Q: What does r²SCAN give for an O atom (bonded to 3 Ga; 2.52 Å from the defect) at an O vacancy holding one H (charge +1; as H on metal; the missing O was bonded to 2 In and 1 Ga; nearest metals Ga at 1.7 Å, In at 2.2 Å, In at 2.3 Å, Ga at 3.0 Å and Zn at 3.1 Å) in low-density a-InGaZnO4 model with ρ = 4.75 g·cm⁻³ (remark: not checked against measurements; a learned potential made the glass; without the cell's charged background, about 0.2 eV higher per unit of positive charge; with the core hole its sign may differ)?
A: The initial-state contribution to the O 1s binding energy shift from the average over O atoms in the defect-free film is 0.31 eV and the initial-state O 1s core-level binding energy shift relative to the same atom in the defect-free structure is -0.44 eV.

Task: estimate the RPBE//rev-vdW-DF2 result for the elementary step RhCl3* → RhCl2* + Cl* on the Rh-precovered (20.2 per nm²) Si-terminated RhSi(011) surface of MnP type, axes b < a < c (1.58 nm² cell) (remark: an adsorbed state may be short-lived; it may split as it lands; the saddle is mainly another motion than the bond's breaking).
Answer: forward activation barrier from the adsorbed reactant 0.23 eV

Task: estimate the r²SCAN result for an O atom (neighbours Zn at 1.96 Å (which has 5 O), Zn at 2.06 Å (4 O), In at 2.17 Å (5 O), In at 2.31 Å (5 O)) in amorphous In-Ga-Zn oxide (In:Ga:Zn = 2:1:3) (defect-free, quenched sample 7) (remark: not checked against measurements; a learned potential made the glass).
Answer: initial-state contribution to the O 1s binding energy shift from the average over O atoms in the defect-free film 0.37 eV

Q: What does HSE06 give for Ca on Ga's site next to In on Ga's site in wurtzite GaN (space group P63mc) (charge +1, spin 1, about Cs symmetry, nucleus: Ca with 5 N at 2.19 to 2.90 Å, part of the defect, 2.26 Å from the atom with the most spin)?
A: The ⁴³Ca quadrupolar coupling constant CQ is 3.77 MHz, the asymmetry of the EFG tensor is 0.89, the spin-up minus spin-down electron count in the atom's Voronoi cell is 0.086 electrons, the integrated s spin density inside the atomic PAW sphere is 0.011 electrons, the p contribution to the site's PAW-sphere spin magnetisation is 0.020 electrons and the d contribution to the site's PAW-sphere spin magnetisation is 0.059 electrons.

Task: estimate the r²SCAN result for the hexagonal SiC (0001) surface (space group P63mc) (6H polytype, 30.2 Å slab, relaxed in the 1×1 cell, cut between atomic planes 1.89 Å apart, with Si outermost on one side and C on the other, on the side cut with Si outermost, for the outermost Si atom) (remark: may depend on the slab's thickness).
Answer: outward relaxation relative to the bulk-terminated position -0.01 angstrom, lateral displacement relative to the bulk-terminated position 0.00 angstrom, Bader effective charge Q 2.06 e, d_min(Si-C) 1.88 angstrom and atomic magnetic moment 0.27 Bohr magnetons

Q: What does r²SCAN give for Hf at the Σ5 (210)[001] symmetric tilt grain boundary in fcc Cu (one solute atom per 0.86 nm²) (remark: only its sign was checked against measurements)?
A: The Rice-Wang change in cleavage work per impurity atom (negative when embrittling), impurity at its minimum-energy site on either cleaved surface is 0.57 eV and the solute-induced change in work of separation, with the solute at its most stable site on either fracture surface is 0.11 J m-2.

Q: What does LAK on r²SCAN geometries give for a Ga atom (bonded to 5 O; to 4 O without the defect; 3.89 Å from the defect) at an O vacancy (charge +2; the missing O was bonded to 3 Ga; nearest metals Ga at 2.4 Å, Ga at 2.7 Å, Ga at 2.8 Å, Ga at 3.0 Å and Ga at 3.0 Å) in amorphous Ga2O3 (remark: such values missed their lab check; a learned potential made the glass)?
A: The gallium-71 quadrupolar coupling C_Q is 14.7 MHz.

Task: estimate the HSE06 (relaxed in HSE06) result for F on O's site in amorphous In-Ga-Zn oxide (In:Ga:Zn = 4:2:3) (mean over sites) (remark: a learned potential made the glass; not checked against measurements; some of the neutral vacancies are shallow in r2SCAN, and may ionise in a larger cell).
Answer: Fermi level, counted upwards from the conduction band minimum, at which the ion takes two electrons and parts into a neutral O vacancy and a distant ion (charge +1) 0.62 eV

Q: What does RPBE//rev-vdW-DF2 give for H2(ads) + Cl(ads) → HCl(ads) + H(ads) on Al-terminated NiAl(100) (remark: only an estimate, as no saddle converged; a reactant or product has no intact minimum)?
A: The activation barrier with respect to the separately adsorbed reactants is 1.50 eV.

Task: estimate the DD-PBE0 on HSE06 geometries result for Ag on Zn's site next to N on O's site in wurtzite ZnO (space group P63mc) (charge -1, spin 1/2, about C3v symmetry, nucleus: O with 4 Zn at 1.95 to 2.02 Å, 3.08 Å from the atom with the most spin, mean of 3 alike).
Answer: isotropic hyperfine interaction with the oxygen-17 nucleus -10.5 MHz, uniaxial hyperfine constant b of the oxygen-17 nucleus (A∥ = a + 2b) -3.01 MHz, oxygen-17 quadrupole coupling constant (QCC) 0.54 MHz and spin-up minus spin-down electron count in the atom's Voronoi cell 0.016 electrons

Task: estimate the r²SCAN molecular dynamics result for the recoil ejection of F from the surface of hydrogen-terminated Si0.5Ge0.5 (100)-(2×1) with singly capped dimer atoms, modified by adding 3.3 × 10¹⁴ cm⁻² of HF (kick along the outward normal to the F atom, which has 1 F-Si bond to the surface and is outermost, 1.22 nm² cell at 0 K, one trajectory after a recoil of 8.195 eV).
Answer: instantaneous restoring force experienced by F at time 6.14 fs 4.43 eV/Å, instantaneous restoring force experienced by F at time 13.36 fs 3.56 eV/Å, instantaneous restoring force experienced by F at time 22.06 fs 2.56 eV/Å, instantaneous restoring force experienced by F at time 31.06 fs 1.55 eV/Å, instantaneous restoring force experienced by F at time 44.56 fs 0.87 eV/Å and instantaneous restoring force experienced by F at time 59.56 fs 0.48 eV/Å

Task: estimate the r²SCAN+rVV10 on rescaled rev-vdW-DF2 geometries result for Sc substituting for one Si atom at a depth of 1.6 Å in Ni/Si-terminated NiSi(010) (axes b < a < c) (remark: the same calculation in rev-vdW-DF2 missed its lab check on pure metals).
Answer: substitutional formation energy E_form (Sc supplied by solid scandium, Si removed to solid silicon) 0.07 eV and segregation energy E_seg with respect to the same type of site at a depth of 5.0 Å (negative if this site is favoured) -0.28 eV

Task: estimate the r²SCAN+rVV10 result for a surface Si atom (bonded to 3 Si, and to C of the adsorbate; 0.1 Å above the adsorbate-free surface's top heavy atom) beside reacted CO (inserted into a surface Si-Si bond) on bare Si(111), with adatoms and rest atoms (2×2) (coverage 0.65 per nm²) (remark: the real surface's full reconstruction is left out; other products may be lower).
Answer: shortest Si–Si bond length 2.40 angstrom, longest Si–Si bond 2.48 angstrom and interatomic distance of the Si-C bond (substrate to adsorbate) 2.05 angstrom

Task: estimate the HSE06 (partly with r²SCAN force constants) + T-matrix and Boltzmann transport result for a P substitutional on O (P_{O}) in bixbyite In2O3 (charge +3, P relaxed off the site, like an interstitial beside a vacancy, no free-carrier scattering, 1e20 defects/cm³) (remark: the same calculation in r2SCAN missed its lab check on dopants that give free carriers; the defect's scattering is probably a little low).
Answer: suppression of the phonon thermal conductivity at room temperature 40 % and extra thermal resistivity at room temperature 52 m K/kW

Q: What does r²SCAN on HSE06 geometries give for the Zn–Mg complex (Zn_{Al}–Mg_{Al}) in wurtzite AlN (space group P63mc) (charge 0, spin 1, about Cs symmetry, nucleus: Mg with 4 N at 2.00 to 2.06 Å, part of the defect, 2.06 Å from the atom with the most spin) (remark: the isotropic part lacks core polarization)?
A: The A_iso(²⁵Mg) is 2.18 MHz and the ²⁵Mg axial hyperfine parameter b (A∥ = a + 2b) is -0.46 MHz.

Task: estimate the r²SCAN on r²SCAN+rVV10 geometries result for a Br atom (bonded to Al of the surface; accepting an H bond from O) of reacted HBr (split into Br (on Al) and H (on O)) on Al2O3(1-102) (α phase, hydroxylated, terminal OH: 4.1 nm⁻², bridging OH: 4.1 nm⁻²) (coverage 0.82 per nm²) (remark: other products may be lower).
Answer: Br Bader charge (ground state) -0.79 e, Bader charge of Br with the core hole (hole charge included) 0.03 e and gain in QTAIM electron population of the adsorbate due to the core hole (exaggerates the charge transfer) 0.18

Q: What does r²SCAN ΔSCF on r²SCAN+rVV10 geometries give for an O atom (in C2H5O; bonded to C, and to 2 Hf of the surface) of reacted Si(OEt)4 (split into C6H15O3Si (on Hf and O) and C2H5O (on Hf)) on clean monoclinic HfO2(001) slab (coverage 0.95 per nm²) (remark: its lab check passed, but had no case like this; the surface is metastable, as it has a lower form; other products may be lower)?
A: The O 1s core ionization energy (relative to the vacuum level of the surface with no adsorbate, calibrated using one experimental peak) is 537.09 eV, the EB(O 1s) − EB(substrate O 1s) is 1.04 eV, the O 1s XPS shift due to initial-state effects, measured from the substrate's own peak is 0.48 eV and the final-state contribution to the O 1s core-level shift relative to the substrate peak is 0.56 eV.

Q: What does r²SCAN give for cubic ZrN (space group Fm-3m) (in compression along [110], other stresses relaxed) (remark: past the first instability in r2SCAN)?
A: The lowest normal-mode frequency of a small supercell at 22% compression strain (center-of-mass translations omitted, negative for an unstable mode) is 3.99 THz and the lowest normal-mode frequency of a small supercell at 30% compression strain (center-of-mass translations omitted, negative for an unstable mode) is -4.20 THz.

Task: estimate the r²SCAN ΔSCF on r²SCAN+rVV10 geometries result for a surface N atom (bonded to 5 Ti, and to Ti of the adsorbate; level with the adsorbate-free surface's top heavy atom) beside the adsorbed product of the step TiCl3* → TiCl2* + Cl* (earlier: TiCl4 dissociates at its bond to Cl) on clean TiN(100) surface (coverage 0.86 per nm²) (remark: its lab check passed, but had no case like this; the product may have lower forms).
Answer: N 1s binding energy (referenced to the Fermi level, calibrated to one measured line) 397.39 eV, EB(N 1s) − EB(substrate N 1s) 0.17 eV, N 1s XPS shift due to initial-state effects, measured from the substrate's own peak 0.06 eV and final-state contribution to the N 1s core-level shift relative to the substrate peak 0.11 eV

Task: estimate the HSE06 on r²SCAN geometries result for an O atom (bonded to 1 Ga and 2 Zn; 2.62 Å from the defect) at an O vacancy with one H 3.8 Å away (charge -1; as H on metal; the missing O was bonded to 2 Ga and 1 Zn; the metals nearest to the vacant site are Zn at 1.7 Å, Ga at 1.8 Å, Zn at 2.1 Å, Zn at 2.4 Å and Zn at 2.8 Å) in a-Ga-Zn-O (cation ratio Ga:Zn = 1:2) (remark: such values missed their lab check; a learned potential made the glass; metals trap two of the electrons, and in HSE06 such forms are almost never as stable as charge +1).
Answer: oxygen-17 quadrupolar coupling C_Q 4.25 MHz

Task: estimate the rev-vdW-DF2 result for the reaction Ti(CH3)Cl3* → TiCl3* + CH3* on Al-terminated γ-TiAl(110) precovered with 6.6 C2H5 per nm² (1.37 nm² cell) (remark: this method missed its lab check on clean surfaces' barriers; the barrier may be far too high, as the path may not begin at the reactant's lowest pose; the surface itself rearranges; the layer rearranges into a higher form than its reference, and a lower one may exist; may include a further rebuilding of the surface).
Answer: transition-state energy relative to the gas-phase reactant 2.53 eV

Task: estimate the BEEF-vdW on rev-vdW-DF2 geometries result for an ordered monolayer of the phosphonic acid C6H7O3P (R-PO(OH)2 → RPO3* + H2, R = phenyl) on bare Al(111) substrate (remark: not checked against measurements; a thicker slab binds a little more weakly; a small difference, which magnifies errors; at one density or more, the molecules pull a cation off the surface, and may etch it).
Answer: differential reaction energy per molecule from 4.15 to 4.84 molecules/nm² (negative = favorable) -7.5 eV

Q: What does PBEsol on r²SCAN geometries give for Cr diffusing by the vacancy mechanism in orthorhombic Mo2C (space group Pbcn) (on Mo's site, paired with a vacancy of Mo, axes a < c < b)?
A: The transition-state chromium magnetic moment is 0.88 Bohr magnetons.

Q: What does rev-vdW-DF2 give for the Si-terminated NbSi2(10-12) surface with one Si atom at 4.1 Å depth replaced by Pd?
A: The signed vertical distance of Pd above the clean slab's top atoms is -4.02 angstrom, the off-center displacement of Pd is 0.12 angstrom, the nearest-neighbor Pd–Si distance is 2.51 angstrom, the nearest-neighbor Pd–Nb distance is 2.72 angstrom, the q_Bader(Pd) is -0.81 e and the maximal displacement magnitude among host atoms is 0.25 angstrom.

Q: What does optB86b-vdW on r²SCAN geometries give for Mn migration by the vacancy mechanism in ZrC (space group Fm-3m) (on Zr's site, paired with a vacancy of Zr, rich limits set by the pure elements or spontaneous vacancies, ignoring other compounds) (remark: the same calculation in r2SCAN missed its lab check; a lower path may be missing; diffusion in real samples may be far faster)?
A: The Zr-rich activation energy for diffusion via equilibrium vacancies is 10.98 eV and the C-rich activation energy for diffusion via equilibrium vacancies is 9.79 eV.

Task: estimate the CCSD(T) with measured sublimation enthalpies result for the reaction WCl5(g) + 5/2 HCOOH(g) → W(s) + 5/2 CO2(g) + 5 HCl(g).
Answer: change in enthalpy on reaction, ΔH, at 298 K -0.46 eV

Task: estimate the HSE06 ΔSCF on r²SCAN+rVV10 geometries result for an N atom (in C8H26HfN4; bonded to H, 2 C and Hf; donating an H bond to O) of reacted Hf(NMe2)4 (turned into C8H26HfN4 (with H2 from the slab, on O)) on monoclinic ZrO2(001) hydroxylated to 7.5 bridged OH groups/nm² (coverage 0.93 per nm²) (remark: not checked against measurements; other products may be lower).
Answer: N 1s binding energy minus that of N bonded to 2 C and one Hf in Hf(NMe2)4 gas 1.64 eV

Q: What does r²SCAN+rVV10 on rev-vdW-DF2 geometries give for an ordered monolayer of the sulfonic acid C6H6O3S (R-SO3H → RSO3* + ½ H2, R = phenyl) on bare Ru(0001) substrate (3.97 molecules per nm², 2 per cell) (remark: not checked against measurements)?
A: The energy of reaction per attached molecule starting from the unfunctionalised substrate and the gas (negative if downhill) is -2.45 eV and the φ (uncoated substrate) is 5.17 eV.

Q: What does r²SCAN+rVV10 give for a regular Si-O bond near the interface of amorphous SiO2 on amorphous InGaZnO4 (model 2) (0.8 Å into the amorphous SiO2 from interface 2, total charge 0, reaction: Si-O + H2 → Si-H + H-O) (remark: one path at one site in one model; the climb out of an intermediate well exceeds this barrier; more than one step, with one saddle converged; not checked against measurements)?
A: The reverse barrier is 0.29 eV.

Q: What does PBEsol give for antipolar Pbca-HfO2 with 12.5% of the host cations replaced by yttrium and 3.12% of the oxygen sites left vacant to compensate (clamped to the polar phase's (111) plane at 0% biaxial strain, in its own lowest orientation, one quasi-random Hf28Y4O62 cell) (remark: not checked against measurements)?
A: The shortest lattice parameter of the pseudocubic cell is 5.042 angstrom, the bpc (apc ≤ bpc ≤ cpc) is 5.111 angstrom and the length of the longest pseudocubic cell edge is 5.219 angstrom.

Task: estimate the harmonic transition-state theory on rev-vdW-DF2 result for the decomposition of adsorbed Ta(CH3O)4(NH) to adsorbed Ta(CH3O)4N and adsorbed H on the nitrogen-terminated (10-11) face of ε-TaN (remark: this method missed its lab check on barriers).
Answer: log10(k1/s⁻¹), forward step, T = 200 °C 5.1, log10(k1/s⁻¹), forward step, T = 300 °C 6.6, log10(k1/s⁻¹), forward step, T = 400 °C 7.6 and log10 of the reverse rate constant in s⁻¹ at 300 °C, per site at unit coverages -2.1

Q: What does RPBE on r²SCAN+rVV10 geometries give for single Ta atom on suspended monolayer h-BN with a B monovacancy, 6% biaxial tension applied (remark: the same calculation in r2SCAN+rVV10 missed its lab check)?
A: The ΔE_min (ref. adatom on pristine sheet) is -10.87 eV and the ETS for penetration vs. adatom on the pristine sheet is -10.78 eV.